r2SCAN run on germanium (Ge), interstitial O atom adjacent to a substitutional N impurity, at the measured lattice, charge 0, C1 symmetry, local vibrational mode: the highest of 4, an asymmetric Ge-O-Ge stretch (remark: the cell may be too small) finished: mode kinetic energy fraction on the defect O = 0.90, fraction of the mode's kinetic energy on a Ge atom 1.76 Å from the defect's O atom = 0.05, fraction of the mode's kinetic energy on a Ge atom 1.80 Å from the defect's O atom = 0.03, tilt of the defect O atom's oscillation direction away from ⟨111⟩ = 2 °
r2SCAN run on gallium(III) nitride (GaN), interstitial Be atom adjacent to a Cd atom occupying a Ga lattice site, charge +1, C1 but nearly Cs symmetry, local vibrational mode: the 3rd highest of 7, in a phonon gap finished: mode kinetic energy fraction on the defect Be = 0.18, squared amplitude of the normalised mass-weighted eigenvector on one N atom at a distance of 1.68 Å from the defect Be = 0.18, squared amplitude of the normalised mass-weighted eigenvector on one N atom at a distance of 1.60 Å from the defect Be = 0.17, squared amplitude of the normalised mass-weighted eigenvector on one N atom at a distance of 1.67 Å from the defect Be = 0.15, fraction of the mode's kinetic energy on a nearby N atom = 0.08, fraction of the mode's kinetic energy on a Ga atom 2.21 Å from the defect's Be atom = 0.02
r2SCAN run on hexagonal lanthanum(III) oxide in P-3m1, native O interstitial adjacent to an interstitial H atom, charge +1, at a 6-fold site of O, C1 symmetry, local vibrational mode: the highest of 4, mainly a stretch of O-H finished: mode kinetic energy fraction on the defect H = 0.94, squared amplitude of the normalised mass-weighted eigenvector on one O atom at a distance of 0.97 Å from the defect H = 0.06, inclination to the c axis of the motion of the hydrogen atom in the defect = 40 °
r2SCAN run on aluminium nitride (AlN), interstitial H atom adjacent to a C atom occupying a N lattice site, charge +1, Cs symmetry, local vibrational mode: the highest of 2, mainly a stretch of C-H finished: mode kinetic energy fraction on the defect H = 0.92, mode kinetic energy fraction on the defect C = 0.08, inclination to the c axis of the motion of the hydrogen atom in the defect = 73 °